First-principles data

LiCo2Ni6Ga9As2 (No. 10), (1 1 0) slab, ISPIN = 1 by DFT (PBEsol) => work function 4.18 eV
V5B6 (No. 141), (1 1 2) slab by r2SCAN meta-GGA => work function 4.63 eV